DFT results

Task: estimate the transition-state theory on optB88-vdW//r²SCAN+rVV10 result for the reaction RuCp2 → C10H9Ru* + H* (by C-H scission, on the surface's metal atoms; RuCp2 = bis(cyclopentadienyl)ruthenium) at a full inhibitor layer of 3-hexyne (bound by hexyne → C6H9* + ½ H2; 2.8 per nm²) on bare TiN(100) (1.78 nm² cell, gas at 10 Pa) (remark: not checked against measurements; a higher saddle may lie on the way; an unconfirmed saddle; assumes that the H is carried off; its electronic state is in doubt; with estimated vibrations).
Answer: log10 of the net rate per site in s⁻¹, ignoring competing reactions (150 °C) -24.8, log10 of the net rate per site in s⁻¹, ignoring competing reactions (250 °C) -20.0 and log10 of the net rate per site in s⁻¹, ignoring competing reactions (350 °C) -16.7

Task: estimate the DFT (LDA) result for wurtzite-type Al0.75Sc0.25N with gallium substituted on 16.7% of the cation sites ((0001) film at -3% biaxial strain, one quasi-random Al28Sc12Ga8N48 cell, single domain) (remark: not checked against measurements).
Answer: piezoelectric constant e33 1.30 C/m², piezoelectric constant e31 -0.80 C/m², piezoelectric constant e15 -0.53 C/m² and piezoelectric constant e31,f of a clamped film -1.36 C/m²

Q: What does LAK give for F occupying one N lattice site in an orthorhombic-phase Hf0.5Zr0.5O2 stack with TiN(111) top and bottom electrodes and excess O at an areal density of 5.6 nm⁻² (1.0 Å inside the electrode from interface 1, at a site bonded to 6 Ti, 6.3×10¹³ per cm²) (remark: one site in one model; not checked against measurements)?
A: The formation energy at the electrode's Fermi level (against F2 molecules and N2 molecules) is 0.46 eV.

Q: What does DFT (r2SCAN) give for the •C≡Si3 defect near the Al2O3/4H-SiC(0001) interface (1.0 Å into the 4H-SiC from interface 2, the C face, (000-1), of 4H-SiC against Al2O3, total charge 0, reaction: C-H → bare C + H in a nearby bond) (remark: one path at one site in one model; the products have a lower arrangement; only H's modes are counted; the same calculation in HSE06 missed its lab check)?
A: The zero-point correction to the forward barrier (with hydrogen) is -0.143 eV, the zero-point correction to the forward barrier (with deuterium) is -0.101 eV, the zero-point correction to the reverse barrier (with hydrogen) is -0.134 eV, the zero-point correction to the reverse barrier (with deuterium) is -0.095 eV, the zero-point correction to the reaction energy (with hydrogen) is -0.009 eV and the zero-point correction to the reaction energy (with deuterium) is -0.006 eV.

Task: estimate the optB88-vdW//rev-vdW-DF2 result for the reaction Al(CH3)3* → Al(CH3)2* + CH3* on Al-terminated γ-TiAl(110) (remark: the same calculation in rev-vdW-DF2 missed its lab check; the top lies below the separated reactants or products).
Answer: activation barrier from the adsorbed reactant 0.02 eV and energy of the transition state relative to the gas-phase reactant -0.92 eV

Q: What does optB88-vdW//rev-vdW-DF2 give for the reaction 3 IrCp(CO)2(g) + 10 SiH3Cl(g) → Ir3Si5(s) + 3 CpH(g) + 5 SiCl2(g) + 6 CO(g) + 27/2 H2(g) (remark: this method missed its lab check, putting depositions too far uphill)?
A: The electronic reaction energy is 4.78 eV, the reaction free energy with each gas at 1 bar (200 °C) is -4.60 eV, the reaction free energy with each gas at 1 bar (300 °C) is -6.37 eV and the reaction free energy with each gas at 1 bar (400 °C) is -8.15 eV.

Task: estimate the hybrid DFT (HSE06) result for the H_i-O_i associate in 4H-SiC (in its lowest form at each charge) (remark: not checked against measurements).
Answer: relaxation volume (charge -1, Fermi level at the valence band top) 12.5 Å³, relaxation volume (charge -1, Fermi level at the conduction band bottom) 12.1 Å³, slope of the formation energy with tensile biaxial strain in the (001) plane (charge -1, Fermi level at the valence band top) -348 meV/%, slope of the formation energy with tensile strain under uniaxial stress along [100] (charge -1, Fermi level at the valence band top, minimum over orientations) -197 meV/% and slope of the formation energy with tensile strain under uniaxial stress along [100] (charge -1, Fermi level at the valence band top, maximum over orientations) -20 meV/%

Q: What does DFT (r2SCAN) give for an In atom (with a share of the trapped electrons; neighbours O at 2.15, 2.17, 2.18, 2.22 and 2.29 Å; nearest metal In at 2.94 Å; 1.89 Å from the defect) at an O vacancy holding one H (charge -1; as H on metal; the missing O was bonded to 2 In and 2 Zn; nearest metals In at 1.6 Å, In at 1.9 Å, In at 2.5 Å, Zn at 2.5 Å and Zn at 2.8 Å) in amorphous mixed oxide of indium, gallium and zinc in the atomic proportions 5:1:6 (remark: such values missed their lab check, which had only other elements; a learned potential made the glass; it may ionize in a larger cell; metals trap two of the electrons, and in HSE06 such forms are almost never as stable as charge +1; includes a lasting rearrangement of the glass)?
A: The quadrupole coupling C_Q of ¹¹⁵In is 88 MHz and the field-gradient asymmetry η is 0.67.

Task: estimate the r²SCAN+rVV10 result for the ligand transfer F* + GeCl4 → Cl* + GeFCl3, which hands Cl to a top Zn atom (originally bonded to 4 F and 1 O) on fluorine-passivated wurtzite ZnO(10-10) with 11.9 fluorine atoms per nm² (1.34 nm² cell) (remark: the surface is metastable, as it has a lower form).
Answer: zero-point correction to the activation barrier (from the adsorbed state) 0.00 eV, zero-point correction to the transition-state energy (relative to the separated reactants) 0.01 eV, zero-point correction to the adsorption energy before reaction 0.02 eV and zero-point correction to the reaction energy (from the separated reactants to the separated products) 0.00 eV

Task: estimate the DFT (r2SCAN) result for an O atom (bonded to 1 In and 2 Ga; 3.05 Å from the defect) at an O vacancy (charge 0; the missing O was bonded to 3 In; nearest metals In at 1.7 Å, In at 1.8 Å, In at 2.2 Å, In at 3.2 Å and Ga at 3.6 Å) in amorphous In-Ga-Zn oxide (In:Ga:Zn = 3:1:1) (remark: such values missed their lab check; a learned potential made the glass).
Answer: quadrupole coupling C_Q of ¹⁷O 3.61 MHz and field-gradient asymmetry η 0.65

Q: What does r²SCAN+rVV10 give for single Cu atom on freestanding pristine monolayer InSe (remark: not checked against measurements; may not be converged; a trap on the path costs more to leave)?
A: The barrier to pass through the sheet from where it lands is 0.11 eV.

Task: estimate the optB88-vdW//rev-vdW-DF2 result for the loss of one H atom from adsorbed CHNH to the Ni(111) surface, leaving HCN* and H* (remark: the same calculation in rev-vdW-DF2 missed its lab check).
Answer: activation barrier from the adsorbed reactant 1.28 eV

Task: estimate the DFT (r2SCAN) result for an O atom (bonded to 2 In and 1 Ga; 3.37 Å from the defect) at an O vacancy holding one H (charge -1; as H on metal; the missing O was bonded to 2 In and 1 Zn; nearest metals In at 1.4 Å, In at 2.4 Å, Zn at 2.6 Å, Ga at 3.1 Å and In at 3.7 Å) in low-density amorphous InGaZnO4 (4.75 g/cm³) (remark: not checked against measurements; a learned potential made the glass; metals trap two of the electrons, and in HSE06 such forms are almost never as stable as charge +1; without the cell's charged background, about 0.2 eV higher per unit of positive charge; with the core hole its sign may differ).
Answer: initial-state O 1s binding-energy shift (relative to its element's mean in the defect-free film) 0.03 eV and initial-state O 1s binding-energy shift (relative to the same atom without the defect) -0.48 eV

Task: estimate the r²SCAN + T-matrix and Boltzmann transport result for F_i in zinc blende Ge0.5Si0.5 (ordered model, charge -1, no free-carrier scattering, 1e20 defects/cm³) (remark: this method missed its lab check on dopants that give free carriers; the real, disordered material conducts heat much less well).
Answer: lattice thermal conductivity at 300 K (with only the defect's force-constant change, as if it had no mass) 92.7 W/(m K)

Q: What does RPBE on r²SCAN+rVV10 geometries give for lone hafnium atom on a free-standing one-layer 1H-MoS2 membrane with a small pore of two neighbouring missing S columns (remark: not checked against measurements; a trap on the path costs more to leave; leaving the opening costs more)?
A: The barrier to pass through the sheet from where it lands is 2.54 eV.

Task: estimate the DFT (r2SCAN) result for C on O's site next to Si on Hf's site in monoclinic HfO2 (P21/c) (charge -2, on the O site with 4 Hf at 2.14 to 2.25 Å).
Answer: Bader charge of O (one atom 2.1 Å from the defect's centre) -1.47 e, Bader charge of O (one atom 2.3 Å from the defect's centre) -1.49 e, Bader charge of O (one atom 2.6 Å from the defect's centre, the lower in value of 2 sorts there) -1.45 e, Bader charge of O (one atom 2.6 Å from the defect's centre, the higher in value of 2 sorts there) -1.29 e, Bader charge of O (one atom 2.7 Å from the defect's centre) -1.30 e and Bader charge of Hf (one atom 2.8 Å from the defect's centre) 2.52 e

Q: What does PBEsol ΔSCF on r²SCAN+rVV10 geometries give for a surface Ti atom (bonded to 5 O, and to N of the adsorbate; 0.9 Å below the adsorbate-free surface's top heavy atom) beside the adsorbed product of the step SiMe3(NMe2) → SiMe3* + NMe2* on clean (110) face of TiO2 in the rutile structure (coverage 0.87 per nm²) (remark: its lab check passed, but had no case like this; the product may have lower forms; less sure for a transition metal in a compound)?
A: The core-level Ti 2p3/2 binding-energy shift (relative to the substrate's own line) is -0.48 eV.

Q: What does DFT (r2SCAN) give for an In atom (bonded to 5 O at 2.02 to 2.45 Å) in amorphous mixed oxide of indium, gallium and zinc in the atomic proportions 2:1:1 (defect-free, quenched sample 7) (remark: such values missed their lab check, which had only other elements; a learned potential made the glass)?
A: The quadrupole coupling C_Q of ¹¹⁵In is -234 MHz and the field-gradient asymmetry η is 0.38.

Q: What does r²SCAN+rVV10 give for the reaction [C4H10O3P]H* + Hf(NMe2)4 → [C4H10O3P]Hf(NMe2)3* + HNMe2 (Hf(NMe2)4 = tetrakis(dimethylamido)hafnium) at a full inhibitor layer of butylphosphonic acid (bound by BuPO3H2 + OH* → PC4H10O3* + H2O; 4.5 per nm²), less one molecule per cell, on hydroxylated (-111) surface of monoclinic ZrO2, with 4.5 bridging OH groups per nm² (1.33 nm² cell) (remark: the reference layer relaxed to a lower form)?
A: The reacting H-N distance at the transition state is 1.40 Å, the reacting Hf-O distance at the transition state is 3.85 Å, the reacting O-H distance at the transition state is 1.11 Å and the reacting Hf-N distance at the transition state is 2.13 Å.

Task: estimate the r²SCAN+rVV10 result for bis(cyclopentadienyl)ruthenium adsorbed on a full inhibitor layer of butylphosphonic acid (bound by BuPO3H2 → PC4H10O3* + ½ H2; 5.4 per nm²), less one molecule per cell, on bare Cu(111) surface (1.48 nm² cell) (remark: the reference layer relaxed to a lower form).
Answer: shortest distance from the molecule's H to an inhibitor's H 2.24 Å, height of the precursor's Ru above the undisturbed layer's top heavy atom 2.7 Å and net Bader charge of the adsorbed molecule 0.01 e

Task: estimate the r²SCAN+rVV10 result for Ti_6 cluster on the clean ZrN(100) surface (lowest heaped or upright form).
Answer: shortest Ti-Ti distance within the cluster 2.42 Å, shortest distance to a surface N atom 1.98 Å, net Bader charge on the cluster 1.43 e, net Hirshfeld spin moment on the cluster 2.7 μB and adhesion energy against the free cluster frozen in this shape (positive if bound) 14.72 eV

Q: What does ωB97M(2)//PBE0-D3(BJ) give for the gas-phase reaction GaH2 → GaH + H (remark: not checked against measurements)?
A: The bond dissociation enthalpy at 298 K is 166.7 kJ/mol.

Q: What does r²SCAN+rVV10 give for a single Ru adatom on two layers of pseudomorphic W on Ta(110) (remark: this method missed its lab check on metal adatoms; the added element's arrangement is assumed)?
A: The adsorption energy from the free atom (negative if bound) is -6.455 eV.

Q: What does harmonic transition-state theory on r²SCAN+rVV10//rev-vdW-DF2 give for the reaction AlHBr* → AlH* + Br* on Al-terminated Al3Ta(110) (remark: the same calculation in rev-vdW-DF2 missed its lab check on barriers)?
A: The log10 of the forward rate constant in s⁻¹ (200 °C) is 6.4, the log10 of the forward rate constant in s⁻¹ (300 °C) is 7.4, the log10 of the forward rate constant in s⁻¹ (400 °C) is 8.2 and the log10 of the backward rate constant in s⁻¹ (300 °C, per site at unit coverages) is 12.1.